YAG (YAG) (Ia-3d), B(Al), Wyckoff position 24d, coordinated by 4 O at an average distance of 1.77 Å / HSE06 / displacement of B from the lattice site in charge state +1: 0.55 Å